Computed values

trigonal Si6CGe5 [P3m1, trigonal], neutral Si vacancy (VSi) (site 3 of 6), simulation box of 36 atoms | DFT (PBE) | electronic DOS in a window of about ±0.4 eV centered on the Fermi energy 0.197 states/eV per atom
orthorhombic Mo2WSi6(001) [Immm, orthorhombic], 9.6 Å thick | MACE-MPA-0 (machine-learned potential) | surface formation energy 2.66 J/m^2
rhombohedral ordered ScAl0.25Ga0.75O3 [R3, rhombohedral] | DFT (PBEsol) | mass density 4.798 g cm⁻³ | average nearest-neighbor distance 1.975 Å | a-axis length 5.131 Å | lattice constant c 27.69 Å | average distance from Al to its 6 nearest neighbors 1.952 Å | average distance from Ga to its 6 nearest neighbors 2.027 Å
Ag, (0001) slab, t ≈ 10 Å, outermost Ag atoms replaced with In | DFT (r2SCAN) (remark: doubtful) | electronic DOS in a window of about ±0.2 eV centered on the Fermi energy 0.355 states/eV per atom
face-centered cubic Co(111), 8.1 Å thick | DFT (PBE) | vacuum work function 4.99 eV; vs experimental value: Co (fcc, Fm-3m): work function = 5 eV
CsAlS2 [Fd-3m] | DFT (PBE) (remark: doubtful) | orientationally averaged effective hole mass (harmonic average) 0.966 m0
tetragonal NiSe [P4/nmm, tetragonal], atomically thin sheet, 2L | DFT-LDA | vacuum work function 5.09 eV
rhombohedral SbAs4P3 [R3m, rhombohedral] | SCAN | electronic DOS in a window of about ±0.4 eV centered on the Fermi energy 0.155 states/eV per atom
tetragonal Pd2SrGe2(100) [I4/mmm, tetragonal], 8.7 Å thick | optB88-vdW | vacuum work function 3.62 eV
Ti2Pt2GeSi [R3m], neutral Ge vacancy, 24-atom cell | DFT (PBEsol) | average outward displacement of the defect's nearest neighbors 0.030 Å | maximum atomic displacement in the host lattice 0.061 Å
orthorhombic FeB4(010), 10.5 Å thick | DFT-LDA (remark: doubtful) | electronic DOS in a window of about ±0.2 eV centered on the Fermi energy 0.251 states/eV per atom
monoclinic Ni3PtGeSi3 [Pm, monoclinic] | DFT (PBE) | electronic DOS in a window of about ±0.4 eV centered on the Fermi energy 0.304 states/eV per atom